Computed values

Within r2SCAN meta-GGA, Y2Pd4Ga5 intermetallic in Fmmm, orthorhombic is found to have a cell volume per atom of 18 Å³ per atom. Within r2SCAN meta-GGA, Sr8Ag2Zn intermetallic in Cm, monoclinic is found to have a cell volume per atom of 43 Å³ per atom.